[DFT (r2SCAN)] MgAl₂SiN₄ (I4̄2m), self-trapped hole (STH): polaron binding energy = 0.37 eV, energy level above the valence band maximum = 1.10 eV, strain energy of the distorted lattice = 0.73 eV
[r²SCAN+rVV10] indium telluride chloride (InTeCl) (P2₁/c), (110) slab, top layer Cl, then TeCl: height of occupied surface states above the valence-band maximum (VBM) = 0.45 eV, directionally averaged tensile surface stress = -0.2 N/m
[r²SCAN+rVV10] Ba₂TeSe₅ (Cm), (110) slab, top layer Se, then BaSe₂: work function = 4.76 eV
[r²SCAN+rVV10 with HSE06 band edges] boron thiophosphate (BPS₄) (I222), Be substitutional on B (remark: further charges may be stable): unpaired-spin count for q = 0 = 1, unpaired-spin count for q = -1 = 0.00
[DFT (r2SCAN)] Sr₂(O₂)F₂ (C2/m), (111̄) slab, top layer F, then O, from the bulk band edges: CBM depth below vacuum = 1.21 eV
[r²SCAN with HSE06 band edges] RuPS (P2₁/c), Se substitutional on S, growth conditions most conducive to defect formation: defect formation enthalpy with the Fermi energy at midgap = 0.63 eV
[PBE0] zirconium silicate (ZrSiO₄) (I4₁/amd), Si vacancy defect (remark: the host may rearrange around v_Si(-1); v_Si can rearrange into a lower defect): (−4/−1) transition level above the valence band = 3.32 eV
[r²SCAN with HSE06 band edges] Cu₂HgSiSe₃S (Cm), Si vacancy defect, growth conditions most conducive to defect formation: defect formation enthalpy with the Fermi energy at midgap = 3.23 eV